Calculated properties

YW4B in P21/c by r2SCAN meta-GGA → crystal density 13.98 g/cm^3, formation energy with respect to competing phases 32 meV atom⁻¹, cohesive energy per atom 7.17 eV atom⁻¹, electronic DOS g(E_F) 0.39 per eV per atom
Sn5C in R-3m by r2SCAN meta-GGA → crystal density 5.16 g/cm^3, formation energy with respect to competing phases 58 meV atom⁻¹, cohesive energy per atom 3.93 eV atom⁻¹, electronic DOS g(E_F) 0.07 per eV per atom
RhHfO2(BO3) in Cc by r2SCAN meta-GGA → crystal density 7.42 g/cm^3, formation energy with respect to competing phases 68 meV atom⁻¹, cohesive energy per atom 6.48 eV atom⁻¹
BiSbS in P-3m1 by r2SCAN+rVV10 → crystal density 7.02 g/cm^3, formation energy with respect to competing phases 32 meV atom⁻¹, cohesive energy per atom 3.03 eV atom⁻¹, electronic DOS g(E_F) 0.11 per eV per atom
La3MoS6 in P2/m by r2SCAN+rVV10 → crystal density 4.95 g/cm^3, formation energy with respect to competing phases 195 meV atom⁻¹, cohesive energy per atom 5.65 eV atom⁻¹
TiW3N4 in Pm-3m by r2SCAN meta-GGA → crystal density 13.57 g/cm^3, formation energy with respect to competing phases 539 meV atom⁻¹, electronic DOS g(E_F) 0.58 per eV per atom
Zr3Co3NiSn3 in P3m1 by r2SCAN meta-GGA → crystal density 8.18 g/cm^3, formation energy with respect to competing phases 18 meV atom⁻¹, cohesive energy per atom 5.07 eV atom⁻¹, electronic DOS g(E_F) 0.54 per eV per atom
MnNiAs in F-43m by r2SCAN meta-GGA → crystal density 7.10 g/cm^3, cohesive energy per atom 4.00 eV atom⁻¹, electronic DOS g(E_F) 0.29 per eV per atom
In2C in P-3m1 by r2SCAN meta-GGA → crystal density 7.52 g/cm^3, formation energy with respect to competing phases 775 meV atom⁻¹, cohesive energy per atom 3.36 eV atom⁻¹, electronic DOS g(E_F) 0.30 per eV per atom
CaAlSi4N7 in P63mc by r2SCAN meta-GGA → crystal density 3.48 g/cm^3, formation energy with respect to competing phases 55 meV atom⁻¹, cohesive energy per atom 5.81 eV atom⁻¹
La2CuAlO6 in P21/c by r2SCAN+U → crystal density 6.61 g/cm^3, formation energy with respect to competing phases 76 meV atom⁻¹
Sc2V2O7 in Fd-3m by r2SCAN meta-GGA → crystal density 4.44 g/cm^3, formation energy with respect to competing phases 73 meV atom⁻¹, cohesive energy per atom 6.52 eV atom⁻¹